Simulation summary

HSE06 gives MgTiN2 [No. 122] (temperature: 300) a largest principal value of the lattice thermal conductivity tensor at room temperature (HSE06, phonon BTE) of 64.32 W/m-K, an average isotopically pure lattice thermal conductivity at room temperature (BTE, HSE06) of 63.42 W/m-K, a proportion of heat-carrying phonon scattering due to 4-phonon interactions at room temperature (Peierls-Boltzmann equation, HSE06 hybrid functional) of 2.5 %, a mean free path above which phonons carry half of the heat at room temperature (Boltzmann transport, HSE06) of 83.4 nm, an a-axis lattice thermal conductivity at room temperature (BTE, HSE06) of 56.02 W/m-K and a lattice contribution to the thermal conductivity along b at room temperature (Boltzmann transport, HSE06 hybrid functional) of 56.02 W/m-K.
HSE06 predicts that 2H-LiTaSe2 [No. 194] (temperature: 300) has a largest principal value of the lattice thermal conductivity tensor at room temperature (HSE06, phonon BTE) of 11.57 W/m-K, an average isotopically pure lattice thermal conductivity at room temperature (BTE, HSE06) of 8.87 W/m-K, a proportion of heat-carrying phonon scattering due to 4-phonon interactions at room temperature (Peierls-Boltzmann equation, HSE06 hybrid functional) of 7.9 %, a mean free path above which phonons carry half of the heat at room temperature (Boltzmann transport, HSE06) of 32.4 nm, an a-axis lattice thermal conductivity at room temperature (BTE, HSE06) of 11.57 W/m-K and a lattice contribution to the thermal conductivity along b at room temperature (Boltzmann transport, HSE06 hybrid functional) of 11.57 W/m-K.
HSE06 predicts that Ge5P6 [No. 12] (temperature: 300) has a largest principal value of the lattice thermal conductivity tensor at room temperature (HSE06, phonon BTE) of 49.67 W/m-K, an average isotopically pure lattice thermal conductivity at room temperature (BTE, HSE06) of 23.98 W/m-K, a proportion of heat-carrying phonon scattering due to 4-phonon interactions at room temperature (Peierls-Boltzmann equation, HSE06 hybrid functional) of 8.6 %, a mean free path above which phonons carry half of the heat at room temperature (Boltzmann transport, HSE06) of 129.1 nm, an a-axis lattice thermal conductivity at room temperature (BTE, HSE06) of 6.68 W/m-K and a lattice contribution to the thermal conductivity along b at room temperature (Boltzmann transport, HSE06 hybrid functional) of 49.67 W/m-K.
HSE06 gives Ba6Ni5O15 [No. 155] (temperature: 300) (remark: without scattering by spins) a largest principal value of the lattice thermal conductivity tensor at room temperature (HSE06, phonon BTE) of 2.75 W/m-K, an average isotopically pure lattice thermal conductivity at room temperature (BTE, HSE06) of 2.15 W/m-K, an a-axis lattice thermal conductivity at room temperature (BTE, HSE06) of 1.84 W/m-K, a lattice contribution to the thermal conductivity along b at room temperature (Boltzmann transport, HSE06 hybrid functional) of 1.84 W/m-K and a lattice thermal conductivity along the c axis at room temperature (BTE, HSE06) of 2.75 W/m-K.